monoclinic Ni3Sc7Zn2 (No. 12) | r2SCAN | density 4.81 g/cm^3 | energy above the convex hull of competing phases 61 meV/atom | E_coh 4.08 eV/atom | total density of states (TDOS) at EF 0.66 per eV per atom
Sm4Re3Al5 (C2221) | r2SCAN | density 8.97 g/cm^3 | energy above the convex hull of competing phases 26 meV/atom | total density of states (TDOS) at EF 0.60 per eV per atom
Sr2Pb2TeSe3 (I4/mmm) | r2SCAN+rVV10 | density 6.35 g/cm^3 | energy above the convex hull of competing phases 34 meV/atom | E_coh 4.04 eV/atom
cubic Hg2O7Ta2 (No. 227) | r2SCAN+rVV10 | density 10.19 g/cm^3 | energy above the convex hull of competing phases -26 meV/atom | E_coh 5.67 eV/atom